Sn4GeSe5 (I4, #79) was studied in r²SCAN, where its hole mass (harmonic mean over directions) equals 0.255 m_e.